hybrid DFT (HSE06) run on O32Sb12Ta3V (P1) finished: calculated bandgap energy = 3.20 eV